| Formula | Symmetry | Functional | Softest optical mode frequency at q = 0 (negative if unstable) [1/cm] |
|---|---|---|---|
| cubic SrAu4Sn | F-43m, no. 216 | PET-OMat-S (machine-learned potential) | 10.98 |
| rhombohedral CuGaSeTe | R3m, no. 160 | PET-OMat-S (machine-learned potential) | 40.39 |